Computed values

- monoclinic gallium oxide, substitutional Nb on the Ga site, Ga(oct) site, q = +1, 1 unpaired electron, phonon scattering by free carriers omitted, 1×10^20 cm^-3 defects, orientation-averaged: PBEsol (partly with r2SCAN force constants) + T-matrix and Boltzmann transport (remark: the same calculation in r2SCAN missed its lab check on dopants that give free carriers; the defect's scattering is probably a little low; leaves out scattering by the defect's spin or reorientation) κ_L (300 K, defect IFC perturbation only) 15.8 W m⁻¹ K⁻¹
- cubic boron phosphide, Co interstitial defect, defect conc. 1E20/cm3, q = +1, 2 unpaired e⁻, excl. free-carrier scattering: r2SCAN + T-matrix and Boltzmann transport (remark: this method missed its lab check on dopants that give free carriers; leaves out scattering by the defect's spin or reorientation) κ_lat at room temperature with defect-induced IFC changes alone (defect mass set to zero) 333 W m⁻¹ K⁻¹